Computed values

| Crystal | Space group | System | Functional | Remark | ⁵⁵Mn isotropic hyperfine coupling constant [MHz] | Axial hyperfine constant b(⁵⁵Mn) (A∥ = A_iso + 2b) [MHz] |
|---|---|---|---|---|---|---|
| zinc-blende Si₀.₅Ge₀.₅ | F4̄3m | manganese dopant on a silicon site (Mn_Si), an ordered alloy, charge 0, spin 3/2, about C3v symmetry, nucleus: Mn with 4 Ge at 2.45 to 2.51 Å, part of the defect and with the most spin | HSE | transition-metal guests' couplings missed their lab check; may be spin-contaminated; sensitive to the k-mesh; the orbital term is left out, and may be large | -53.5 | 13.4 |
| wurtzite GaN | P63mc | Mn on Ga's site next to interstitial N, charge +1, spin 2, about Cs symmetry, nucleus: Mn with 5 N at 1.83 to 2.03 Å, part of the defect and with the most spin | r2SCAN on HSE06 geometries | transition-metal guests' couplings missed their lab check; a state with opposed spins is lower; not HSE06's ground state; the orbital term is left out, and may be large | -55.8 | -18.3 |